First-principles data

Bi2MgMnO6 in R3 by r2SCAN+U -> m*_DOS (electrons) 0.95 mₑ, effective DOS N_c (T = 300 K) 2.3e+19 per cm³, energy separation to the next conduction band of the same spin 0.35 eV, effective mass of holes 4.1 mₑ, DOS effective mass m*_DOS (holes) 6.6 mₑ, effective density of states at the valence band edge at 300 K 4.2e+20 per cm³
Hg4OF6 in P6_3mc by r²SCAN -> m*_DOS (electrons) 0.23 mₑ, effective DOS N_c (T = 300 K) 2.8e+18 per cm³, splitting between the lowest and second-lowest conduction bands 3.40 eV, effective mass of holes 4.7 mₑ, DOS effective mass m*_DOS (holes) 6.5 mₑ, effective density of states at the valence band edge at 300 K 4.1e+20 per cm³
La3As2O7Cl in P42/mnm by r²SCAN -> m*_DOS (electrons) 1.1 mₑ, effective DOS N_c (T = 300 K) 3.1e+19 per cm³, splitting between the lowest and second-lowest conduction bands 0.20 eV, effective mass of holes 1.3 mₑ, DOS effective mass m*_DOS (holes) 1.5 mₑ, effective density of states at the valence band edge at 300 K 4.5e+19 per cm³
NiAsO3 in P1 by r2SCAN+U -> m*_DOS (electrons) 6.2 mₑ, effective DOS N_c (T = 300 K) 3.9e+20 per cm³, energy separation to the next conduction band of the same spin 0.14 eV, effective mass of holes 2.2 mₑ, DOS effective mass m*_DOS (holes) 2.8 mₑ, effective density of states at the valence band edge at 300 K 1.2e+20 per cm³
C12H21CuN2Si in P-1 by r2SCAN+rVV10 -> m*_DOS (electrons) 4.7 mₑ, effective DOS N_c (T = 300 K) 2.6e+20 per cm³, splitting between the lowest and second-lowest conduction bands 0.08 eV, effective mass of holes 35 mₑ, DOS effective mass m*_DOS (holes) 15 mₑ, effective density of states at the valence band edge at 300 K 1.4e+21 per cm³
beta-zinc pyrovanadate in C2/m by r²SCAN -> m*_DOS (electrons) 2.3 mₑ, effective DOS N_c (T = 300 K) 8.8e+19 per cm³, splitting between the lowest and second-lowest conduction bands 0.16 eV, effective mass of holes 2.1 mₑ, DOS effective mass m*_DOS (holes) 3.0 mₑ, effective density of states at the valence band edge at 300 K 1.3e+20 per cm³
CsRb2Cl3 in Immm by r2SCAN+rVV10 -> m*_DOS (electrons) 0.43 mₑ, effective DOS N_c (T = 300 K) 7e+18 per cm³, splitting between the lowest and second-lowest conduction bands 1.30 eV, effective mass of holes 2.2 mₑ, DOS effective mass m*_DOS (holes) 10 mₑ, effective density of states at the valence band edge at 300 K 8.5e+20 per cm³
KTlSnF6 in P-31c by r²SCAN -> m*_DOS (electrons) 0.81 mₑ, effective DOS N_c (T = 300 K) 1.8e+19 per cm³, splitting between the lowest and second-lowest conduction bands 0.76 eV, effective mass of holes 2.2 mₑ, DOS effective mass m*_DOS (holes) 3.2 mₑ, effective density of states at the valence band edge at 300 K 1.4e+20 per cm³
LiGa(CO3)2 in R-3 by r²SCAN -> m*_DOS (electrons) 0.88 mₑ, effective DOS N_c (T = 300 K) 2.1e+19 per cm³, splitting between the lowest and second-lowest conduction bands 1.54 eV, effective mass of holes 3.4 mₑ, DOS effective mass m*_DOS (holes) 19 mₑ, effective density of states at the valence band edge at 300 K 2.1e+21 per cm³
C6H4KN3O3S in P212121 by r2SCAN+rVV10 -> m*_DOS (electrons) 11 mₑ, effective DOS N_c (T = 300 K) 9.1e+20 per cm³, splitting between the lowest and second-lowest conduction bands 0.00 eV, effective mass of holes 9.6 mₑ, DOS effective mass m*_DOS (holes) 7.7 mₑ, effective density of states at the valence band edge at 300 K 5.4e+20 per cm³
C14H9F3N4O in P-1 by r2SCAN+rVV10 -> m*_DOS (electrons) 8.2 mₑ, effective DOS N_c (T = 300 K) 5.8e+20 per cm³, splitting between the lowest and second-lowest conduction bands 0.00 eV, effective mass of holes 2.1 mₑ, DOS effective mass m*_DOS (holes) 4.5 mₑ, effective density of states at the valence band edge at 300 K 2.4e+20 per cm³
SrSc2S4 in Cmcm by r²SCAN -> m*_DOS (electrons) 0.69 mₑ, effective DOS N_c (T = 300 K) 1.4e+19 per cm³, splitting between the lowest and second-lowest conduction bands 0.12 eV, effective mass of holes 1.1 mₑ, DOS effective mass m*_DOS (holes) 1.3 mₑ, effective density of states at the valence band edge at 300 K 3.7e+19 per cm³
Ac2CdTcO6 in C2/m by r²SCAN -> m*_DOS (electrons) 2.4 mₑ, effective DOS N_c (T = 300 K) 9.4e+19 per cm³, energy separation to the next conduction band of the same spin 0.06 eV, effective mass of holes 5.3 mₑ, DOS effective mass m*_DOS (holes) 9.8 mₑ, effective density of states at the valence band edge at 300 K 7.7e+20 per cm³
Sr2CeHfO6 in P21/c by r²SCAN -> m*_DOS (electrons) 50 mₑ, effective DOS N_c (T = 300 K) 8.7e+21 per cm³, splitting between the lowest and second-lowest conduction bands 0.00 eV, effective mass of holes 4.4 mₑ, DOS effective mass m*_DOS (holes) 15 mₑ, effective density of states at the valence band edge at 300 K 1.5e+21 per cm³
PuClF in P-6m2 by r²SCAN -> m*_DOS (electrons) 7.9 mₑ, effective DOS N_c (T = 300 K) 5.5e+20 per cm³, energy separation to the next conduction band of the same spin 0.00 eV, effective mass of holes 24 mₑ, DOS effective mass m*_DOS (holes) 31 mₑ, effective density of states at the valence band edge at 300 K 4.3e+21 per cm³
Cs2Li2SnCl6 in C2/m by r2SCAN+rVV10 -> m*_DOS (electrons) 1.6 mₑ, effective DOS N_c (T = 300 K) 5.3e+19 per cm³, splitting between the lowest and second-lowest conduction bands 0.28 eV, effective mass of holes 1.9 mₑ, DOS effective mass m*_DOS (holes) 3.6 mₑ, effective density of states at the valence band edge at 300 K 1.7e+20 per cm³
BaSrAsH in P6_3mc by r2SCAN+rVV10 -> m*_DOS (electrons) 6.4 mₑ, effective DOS N_c (T = 300 K) 4e+20 per cm³, splitting between the lowest and second-lowest conduction bands 0.00 eV, effective mass of holes 2.3 mₑ, DOS effective mass m*_DOS (holes) 7.6 mₑ, effective density of states at the valence band edge at 300 K 5.3e+20 per cm³
Y2MgCoO6 in R-3 by r2SCAN+U -> m*_DOS (electrons) 7.9 mₑ, effective DOS N_c (T = 300 K) 5.6e+20 per cm³, energy separation to the next conduction band of the same spin 0.53 eV, effective mass of holes 1.5 mₑ, DOS effective mass m*_DOS (holes) 1.9 mₑ, effective density of states at the valence band edge at 300 K 6.5e+19 per cm³
C8H22Al2F2N2O8P2 in P-1 by r2SCAN+rVV10 -> m*_DOS (electrons) 1.1 mₑ, effective DOS N_c (T = 300 K) 3e+19 per cm³, splitting between the lowest and second-lowest conduction bands 0.86 eV, effective mass of holes 20 mₑ, DOS effective mass m*_DOS (holes) 12 mₑ, effective density of states at the valence band edge at 300 K 9.9e+20 per cm³
K3Ce2InS6 in C2/m by r2SCAN+rVV10 -> m*_DOS (electrons) 2.4 mₑ, effective DOS N_c (T = 300 K) 9e+19 per cm³, energy separation to the next conduction band of the same spin 0.64 eV, DOS effective mass m*_DOS (holes) 35 mₑ, effective density of states at the valence band edge at 300 K 5.1e+21 per cm³, ΔE to next VB (same spin) 2.08 eV
KAgSn2Cl6 in P1 by r2SCAN+rVV10 -> m*_DOS (electrons) 1.8 mₑ, effective DOS N_c (T = 300 K) 5.9e+19 per cm³, splitting between the lowest and second-lowest conduction bands 0.13 eV, effective mass of holes 1.4 mₑ, DOS effective mass m*_DOS (holes) 1.5 mₑ, effective density of states at the valence band edge at 300 K 4.7e+19 per cm³
Sr2Cu(BO3)2 in C2/m by r²SCAN -> m*_DOS (electrons) 16 mₑ, effective DOS N_c (T = 300 K) 1.6e+21 per cm³, energy separation to the next conduction band of the same spin 2.89 eV, effective mass of holes 8.5 mₑ, DOS effective mass m*_DOS (holes) 14 mₑ, effective density of states at the valence band edge at 300 K 1.3e+21 per cm³
RbNaIn2Br4 in P2/m by r2SCAN+rVV10 -> m*_DOS (electrons) 0.86 mₑ, effective DOS N_c (T = 300 K) 2e+19 per cm³, splitting between the lowest and second-lowest conduction bands 0.52 eV, effective mass of holes 2.2 mₑ, DOS effective mass m*_DOS (holes) 3.1 mₑ, effective density of states at the valence band edge at 300 K 1.4e+20 per cm³
CsRbSiTe2Se in C2/m by r2SCAN+rVV10 -> m*_DOS (electrons) 1.1 mₑ, effective DOS N_c (T = 300 K) 2.7e+19 per cm³, splitting between the lowest and second-lowest conduction bands 0.69 eV, effective mass of holes 1.9 mₑ, DOS effective mass m*_DOS (holes) 3.5 mₑ, effective density of states at the valence band edge at 300 K 1.7e+20 per cm³